- am-Ga2O3, 13 non-hydroxyl O atoms (those within 4 Å of the defect) at interstitial H (charge +1; as a hydroxyl; nearest metals Ga at 2.4 Å, Ga at 2.4 Å, Ga at 2.7 Å, Ga at 2.7 Å and Ga at 2.7 Å): r2SCAN (remark: not checked against measurements; a learned potential made the glass; without the cell's charged background, about 0.2 eV higher per unit of positive charge) average initial-state O 1s BE shift vs. the same atoms in the defect-free cell 0.19 eV
- second transition structure along the aqueous pathway for H3O⁺-assisted Si–O scission by H3PO4 in SiO2 modeled as a Si(OH)2F-OSi(OH)3 cluster, 3 further explicit waters, etchant at 1 mol/L, its parts already together, associative path; at this point: H transfer: ωB97M-V/SMD//B3LYP-D4 Wiberg bond index (WBI) for the Si-O bond to the departing group 0.38, intrinsic atomic orbital (IAO) charge on the Si center 1.94 e, IAO charge on the leaving O -0.91 e
- a-InGaZnO4 with OH coverage of 6.9 nm⁻², surface Zn atom (bonded to 4 O; 2.6 Å below the adsorbate-free surface's top heavy atom) beside the adsorbed product of the step O-ZrCl3* + H2O → O-ZrCl2(OH)* + HCl (earlier: ZrCl4 binds at O-H and loses Cl as HCl), at a coverage of 0.86/nm²: PBEsol ΔSCF on r2SCAN+rVV10 geometries (remark: its lab check passed, but had no case like this; one small patch, and a learned potential made the glass; the surface is metastable, as it has a lower form; the product may have lower forms) Zn 2p3/2 BE shift from the substrate signal 0.02 eV
- elementary step SiHF2* + * → SiHF* + F* on Mo(110): harmonic transition-state theory on RPBE//rev-vdW-DF2 log10 of the rate constant of the forward reaction in s⁻¹ at 200 °C 6.6, log10 of the rate constant of the forward reaction in s⁻¹ at 300 °C 7.7, log10 of the rate constant of the forward reaction in s⁻¹ at 400 °C 8.4, log10 kb (s⁻¹ per site, unit coverages) at 300 °C 6.7